First-principles data

Q: What does DFT-PBEsol give for Mo4VTi7Zr4 [I4/mmm] (intermediate defect pair)?
A: The DOS near E_F (about ±0.4 eV) is 1.396 states/eV per atom and the E(pair) − E(isolated defects) is 0.006 eV.

Task: estimate the optPBE-vdW result for a vanadium dopant on a manganese site in L12 Ni3Mn (substitution level 1/8).
Answer: DOS near E_F (about ±0.4 eV) 1.049 states/eV per atom, near-E_F spin polarization 9.77 % and highest spin magnetic moment among all atomic sites 3.274 Bohr magnetons

Q: What does hybrid DFT (HSE06) give for a neutral platinum-on-barium antisite in Pt7CaBa2B2 [C2/m] (36 atoms/cell)?
A: The DOS near E_F (about ±0.4 eV) is 0.234 states/eV per atom.

Q: What does BEEF-vdW give for a chromium dopant on an antimony site in famatinite Cu3SbS4 (substitution level 1/4)?
A: The DOS near E_F (about ±0.4 eV) is 0.421 states/eV per atom, the near-E_F spin polarization is 12.54 %, the total spin moment m_s of the cell is 1.362 Bohr magnetons and the highest spin magnetic moment among all atomic sites is 1.998 Bohr magnetons.

Q: What does LAK give for VNbGe2Sb2 [P4mm]?
A: The DOS near E_F (about ±0.4 eV) is 0.245 states/eV per atom.

Q: What does hybrid DFT (HSE06) give for FeV3N [Cmcm]?
A: The DOS near E_F (about ±0.4 eV) is 0.600 states/eV per atom.

Q: What does DFT-PBEsol give for Pb substituting for Zr in Zr3O [R-3c] (1 in 24)?
A: The DOS near E_F (about ±0.4 eV) is 0.651 states/eV per atom.

Task: estimate the hybrid DFT (HSE06) result for a neutral tantalum vacancy in Mo2Ta [I4/mmm] (27 atoms/cell).
Answer: DOS near E_F (about ±0.4 eV) 0.541 states/eV per atom

Q: What does DFT (LDA) give for a neutral selenium vacancy (site 5 of 6) in a sheet of SnTiSSe3 (36 atoms/cell)?
A: The DOS near E_F (about ±0.4 eV) is 0.264 states/eV per atom.

Q: What does DFT (r2SCAN) give for a gallium dopant on a platinum site in alpha-Pt2Si (3.12% Ga-doped)?
A: The DOS near E_F (about ±0.4 eV) is 0.296 states/eV per atom.

Task: estimate the hybrid DFT (HSE06) result for Ga6Ni4Ba [P-6m2].
Answer: DOS near E_F (about ±0.4 eV) 0.296 states/eV per atom

Q: What does DFT-PBEsol give for a neutral germanium vacancy (3-fold site) in Pd3Pt3Ge2Si [P3] (27 atoms/cell)?
A: The DOS near E_F (about ±0.4 eV) is 0.369 states/eV per atom.

Q: What does optB86b-vdW give for Ca substituting for La in La4Sn3 [I-43d] (12.5% Ca)?
A: The DOS near E_F (about ±0.4 eV) is 0.753 states/eV per atom.

Q: What does HISS give for CuNaKS2 [Cmc2_1]?
A: The DOS near E_F (about ±0.4 eV) is 0.344 states/eV per atom.

Task: estimate the rev-vdW-DF2 result for an indium dopant on a tin site in L21 SnRu2Zr (substitution level 1/8).
Answer: DOS near E_F (about ±0.4 eV) 0.321 states/eV per atom

Task: estimate the hybrid DFT (HSE06) result for a neutral copper vacancy in BiCu2Sc2 [P4/mbm] (30 atoms/cell).
Answer: DOS near E_F (about ±0.4 eV) 0.405 states/eV per atom

Q: What does DFT (r2SCAN) give for a neutral molybdenum vacancy in Al4Ni2MoNb [P-4m2] (32 atoms/cell)?
A: The DOS near E_F (about ±0.4 eV) is 0.779 states/eV per atom.

Task: estimate the HISS result for a bismuth dopant on a palladium site in L12 Pd3Fe [Pm-3m] (substitution level 1/24).
Answer: DOS near E_F (about ±0.4 eV) 0.332 states/eV per atom, near-E_F spin polarization -30.90 % and highest spin magnetic moment among all atomic sites 3.930 Bohr magnetons

Task: estimate the r2SCAN+SOC result for PtTi3Si4 [Pm].
Answer: DOS near E_F (about ±0.4 eV) 0.555 states/eV per atom

Task: estimate the r2SCAN+rVV10 result for Pt5Rh2Ag2 [Imm2].
Answer: DOS near E_F (about ±0.4 eV) 1.393 states/eV per atom

Q: What does DFT (LDA) give for a neutral Si vacancy (site 2 of 6) in SnSi6C [P3m1] (32-atom cell)?
A: The DOS near E_F (about ±0.4 eV) is 0.211 states/eV per atom.

Q: What does HSE12s give for Mg substituting for Zn in Sc4AgZn2In [R-3m] (1 in 8)?
A: The DOS near E_F (about ±0.4 eV) is 0.555 states/eV per atom.

Q: What does DFT (r2SCAN) give for a cobalt dopant on a palladium site in Sn3Pd2Y3 [P31m] (substitution level 1/6)?
A: The DOS near E_F (about ±0.4 eV) is 0.476 states/eV per atom.

Task: estimate the hybrid DFT (HSE06) result for a neutral palladium vacancy (site 2 of 3) in Ga6CuPd5 [C2/m] (36 atoms/cell).
Answer: DOS near E_F (about ±0.4 eV) 0.245 states/eV per atom